compound; space group; case; functional; computed energy band gap [eV]
CuMgO2; #107; -; LDA (VWN); 0.00
AgKCl3; #167; initially R-3c; rSCAN; 0.00